Simulation summary

| crystal | symmetry | system | method | remark | result | experiment |
|---|---|---|---|---|---|---|
| Li3VS4 | P-43m | - | LAK | - | hole conductivity effective mass (directional harmonic mean) 1.875 m0 | - |
| bct Si | I4/mmm | - | DFT (PBE) | doubtful: the gap is so narrow that the bands may be inverted | hole conductivity effective mass (directional harmonic mean) 0.263 m0 | Si (Fd-3m): hole mass = 0.49 m_e (300 K) |
| orthorhombic MgV$_{2}$O$_{6}$ (magnesium metavanadate) | Amm2 | - | DFT (PBE) | doubtful | hole conductivity effective mass (directional harmonic mean) 2.610 m0 | - |
| trigonal Ag$_{2}$GeLa$_{6}$S$_{14}$Si | P3 | - | r2SCAN meta-GGA | - | hole conductivity effective mass (directional harmonic mean) 1.190 m0; mixing enthalpy with respect to P63 La$_{3}$AgSiS$_{7}$ and P63 La$_{3}$AgGeS$_{7}$ 0.194 meV/atom | - |
| monoclinic AlInN$_{4}$ScY | P2/m | - | DFT (PBE) | doubtful | hole conductivity effective mass (directional harmonic mean) 0.694 m0 | - |
| monoclinic B$_{12}$CGe$_{2}$ | Cm | - | DFT (PBEsol) | doubtful | hole conductivity effective mass (directional harmonic mean) 0.813 m0 | - |
| hexagonal MoSeTe | P6$_{3}$mc | 2D form, 2-layer-thick film | rev-vdW-DF2 | doubtful | hole conductivity effective mass (directional harmonic mean) 1.780 m0 | - |
| monoclinic S$_{5}$SeTh$_{2}$ | Pm | 2D form, 2-layer-thick film | r²SCAN+D3(BJ) | - | hole conductivity effective mass (directional harmonic mean) 0.803 m0 | - |
| rhombohedral LiNaNbO$_{6}$Ta | R3 | - | DFT (PBE) | - | hole conductivity effective mass (directional harmonic mean) 2.813 m0; VRH shear modulus G 52.29 GPa; Young's modulus (Voigt–Reuss–Hill average) 131.2 GPa; C11 183.4 GPa; C12 44.69 GPa; C13 41.50 GPa | - |
| rhombohedral AlAsIn$_{4}$P$_{4}$ | R3m | - | DFT (PBEsol) | - | hole conductivity effective mass (directional harmonic mean) 0.142 m0 | - |
| monoclinic Mg$_{2}$N$_{4}$SiSn | P2$_{1}$ | - | DFT (PBEsol) | doubtful | hole conductivity effective mass (directional harmonic mean) 1.825 m0 | - |
| monoclinic Ge$_{6}$SSe$_{6}$Sn$_{2}$Te | Cm | - | optB86b-vdW | - | hole conductivity effective mass (directional harmonic mean) 0.427 m0 | - |
| 3R-gallium selenide | - | 2D form, 2-layer-thick film | r²SCAN+D3(BJ) | - | hole conductivity effective mass (directional harmonic mean) 2.889 m0 | - |
| monoclinic Ge$_{2}$S$_{3}$Se | Cm | - | PBE+D3(BJ) | - | hole conductivity effective mass (directional harmonic mean) 1.547 m0; mixing enthalpy with respect to Ibam GeSe$_{2}$ and Ibam GeS$_{2}$ 3.090 meV/atom | - |
| monoclinic GeO$_{8}$Pb$_{2}$Si | Pm | - | AM05 | doubtful | hole conductivity effective mass (directional harmonic mean) 7.274 m0 | - |
| triclinic Al$_{4}$Ga$_{2}$InO$_{12}$Sc | P1 | - | DFT (PBE) | - | hole conductivity effective mass (directional harmonic mean) 4.410 m0 | - |